Formula  Case  Theory  Remark  Result
H diffusion along the Σ17 (530)[001] symmetric tilt grain boundary in bcc Mo  -  r2SCAN meta-GGA  this method missed its lab check  E_m(H_i) along [001] 0.30 eV; E_m(H_i) along [3-50] 0.72 eV
H diffusion along the Σ5 (210)[001] symmetric tilt grain boundary in bcc Nb  -  DFT (PBEsol)  the same calculation in r2SCAN missed its lab check  E_m(H_i) along [001] 0.20 eV; E_m(H_i) along [1-20] 0.35 eV
H diffusion along the coincidence interface of Rh(111) with two sheets of graphene  matched at 13:16 surface cells, rotated by 13.9°, graphene strained by -1.6% and -1.6%  r2SCAN+rVV10  the same calculation in r2SCAN missed its lab check; an idealized interface  E_m(H_i) along [-101] 0.20 eV; E_m(H_i) along [1-21] 0.20 eV